Within r2SCAN+rVV10, VSn3Se5Te3 (P3m1) is found to have a density of states within about 0.4 eV of the Fermi level of 0.364 states/eV per atom, a spin polarisation near the Fermi level of 39.71 % and a largest spin moment on one atom of 1.686 μB. CuAg7 (I4/mmm) was studied in PBEsol (remark: doubtful), where its density of states within about 0.4 eV of the Fermi level equals 0.293 states/eV per atom. Al3B3Sb4As2 (P3m1) was studied in HSE06, where its density of states within about 0.4 eV of the Fermi level equals 0.036 states/eV per atom, its shear modulus (Hill average) equals 48.68 GPa, its Young's modulus (Hill average) equals 120.8 GPa, its elastic constant C11 equals 139.3 GPa, its elastic constant C12 equals 41.04 GPa and its elastic constant C13 equals 37.41 GPa. V2PdPtGe2 (Pmc21) was studied in rev-vdW-DF2 (remark: not the ground state), where its density of states within about 0.4 eV of the Fermi level equals 0.809 states/eV per atom, its spin polarisation near the Fermi level equals 32.50 % and its largest spin moment on one atom equals 0.946 μB. In4Al2N3As3 (P3m1) (at 6 gigapascals) was studied in r2SCAN, where its density of states within about 0.4 eV of the Fermi level equals 0.100 states/eV per atom. Within r2SCAN+rVV10, Sn2SSe3 (Pmm2) is found to have a density of states within about 0.4 eV of the Fermi level of 0.197 states/eV per atom. Within HSE06, Fe2NiRhGe8 (Immm) is found to have a density of states within about 0.4 eV of the Fermi level of 0.205 states/eV per atom, a spin polarisation near the Fermi level of 12.93 % and a largest spin moment on one atom of 1.488 μB. Fe5Ni4Si3 (C2/m) was studied in HSE06, where its density of states within about 0.4 eV of the Fermi level equals 0.347 states/eV per atom, its spin polarisation near the Fermi level equals -27.23 % and its largest spin moment on one atom equals 2.980 μB. BaAg2CuF8 (I-4) (at 15 gigapascals) was studied in PBEsol, where its density of states within about 0.4 eV of the Fermi level equals 0.288 states/eV per atom, its spin polarisation near the Fermi level equals 25.05 % and its largest spin moment on one atom equals 0.511 μB. Nb2TaVSi4Sb4 (I4mm) (lattice parameters set to Nb2TaVGe4Sb4 values) was studied in PBEsol, where its density of states within about 0.4 eV of the Fermi level equals 0.291 states/eV per atom. Within r2SCAN+rVV10, Sc2Pd2Ge3 (Cmcm) is found to have a density of states within about 0.4 eV of the Fermi level of 0.438 states/eV per atom. Within LDA, CoPt2 (Immm) (↑↓↑↓ spin order) is found to have a density of states within about 0.4 eV of the Fermi level of 1.408 states/eV per atom, a largest spin moment on one atom of 1.744 μB and an energy relative to the parallel start of 49.12 meV per Co atom. Within PBEsol, Co2Ge (Pnma) (-1.6% uniaxial strain along [010]) is found to have a density of states within about 0.4 eV of the Fermi level of 1.110 states/eV per atom, a spin polarisation near the Fermi level of -18.17 %, a largest spin moment on one atom of 0.539 μB, an energy relative to the unstrained cell of 2.019 meV/atom and a uniaxial stress, positive in tension of -3.664 GPa. Ta6VCrMn8 (I4/mmm) was studied in r2SCAN, where its density of states within about 0.4 eV of the Fermi level equals 0.488 states/eV per atom, its shear modulus (Hill average) equals 123.5 GPa, its Young's modulus (Hill average) equals 319.0 GPa, its elastic constant C11 equals 408.0 GPa, its elastic constant C12 equals 214.1 GPa and its elastic constant C13 equals 138.4 GPa. Ga3B5N6Sb2 (Pm) (at 7.5 GPa) was studied in LDA, where its density of states within about 0.4 eV of the Fermi level equals 0.134 states/eV per atom. TaTi2O6 (P-31m) (P-31m ordered phase, 67% dissimilar pairs) was studied in PBEsol, where its density of states within about 0.4 eV of the Fermi level equals 0.569 states/eV per atom, its spin polarisation near the Fermi level equals 19.09 % and its largest spin moment on one atom equals 0.211 μB.